Calculated properties

We ran GGA-PBEsol on Hf$_3$O$_{12}$Sr$_4$Zr (P4/m) and found that its mixing energy relative to SrHfO$_3$ and SrZrO$_3$ in the I4/mcm structure is 0.248 meV per atom. When O$_2$Ru(001) surface (P4$_2$/mnm) (film 10.8 angstroms in thickness) is calculated with GGA-PBE, the D(E) averaged from about 0.2 eV below to about 0.2 eV above E$_F$ is 0.437 states/eV per atom. We ran GGA-PBEsol on the (100) surface of TaMo (Cmmm) (11.3 Å film) and found that its DOS at the Fermi level is 1.109 states/eV per atom. When AlO$_6$ScY$_2$(11$\bar{2}$0) surface (P$\bar{6}$m2) (film 3.5 angstroms in thickness) is calculated with LAK, the ionization potential (IP) is 6.21 eV. When a sheet of GaTe (R3m) (number of layers: 2) is calculated with PBE+D3(BJ), the ⟨d$_{NN}$⟩ is 2.565 Å, the distance between the outermost atomic planes is 13.32 Å and the average interlayer spacing is 8.302 Å. When Ge$_2$Sb$_2$Te$_5$(010) surface (Cm) (film 6.0 angstroms in thickness) is calculated with WC (remark: doubtful: it includes the strain energy of another functional's geometry), the surface energy is 0.20 J/m2. When Cu$_2$Ge$_2$Y(100) surface (I4/mmm) (film 8.0 angstroms in thickness) is calculated with GGA-PBE, the workfunction is 4.16 eV. When Hg substituting for Ga (site 5 of 5) in GaVC2 (P1) (1 in 10) is calculated with PET-OMat-S (machine-learned potential), the substitution energy is 2.63 eV.